WC run on scandium indium nitride (ScInN₂) in P4/mmm, #123, -0.75% uniaxial strain along [001] finished: theoretical lowest direct bandgap = 0.953 eV
DFT-HSE06 run on BaSrHfTiO6 in P4/nmm, -1.5% biaxial strain in the (001) plane finished: theoretical lowest direct bandgap = 3.349 eV
HSE06@PBE run on rubidium silver indium bromide (RbAgIn₂Br₈) in P1̄, #2, at 4 GPa finished: theoretical lowest direct bandgap = 2.124 eV
PBEsol0 run on tetragonal TiPbO₃, -0.75% uniaxial strain along [110] finished: theoretical lowest direct bandgap = 4.499 eV
DFT-r2SCAN run on indium aluminum arsenide (In₇AlAs₈) in Pmm2, #25 finished: theoretical lowest direct bandgap = 0.328 eV
PBE0@PBE run on hafnium zirconium oxide (Hf₃ZrO₈) in Amm2, #38, +1.6% biaxial strain in the (100) plane, other dimensions held finished: theoretical lowest direct bandgap = 7.165 eV
DFT-HSE06 run on GeScSbS4 in R3m finished: theoretical lowest direct bandgap = 0.716 eV
HSE06@PBE run on barium tin zirconium oxide (BaSnZr₂O₆) in Cmcm, #63 finished: theoretical lowest direct bandgap = 3.996 eV